VRu3Ir2 (Cmcm, no. 63) was studied in r2SCAN, where its average energy of a set of vacancies equals 2.61 eV.

NaSnTe (P-3m1, no. 164) was studied in r2SCAN+rVV10, where its density equals 4.06 g/cm^3, its energy relative to the most stable decomposition products equals 122 meV/atom, its E_coh per atom equals 2.89 eV per atom and its Fermi-level density of states equals 0.08 per eV per atom.

Within r2SCAN+rVV10, CsAg2VO4(101) (I-42m, no. 121) (against: CdTe) (remark: about 1.4 eV more on a face of like energy) is found to have a semi-local DFT ionization potential (IP) of 3.97 eV and an electron affinity Eea calculated with a semilocal XC functional of 2.06 eV.

YbNiGe(101) (Pnma, no. 62) was studied in RPBE, where its carbon adsorption energy calculated with the RPBE functional equals 2.45 eV.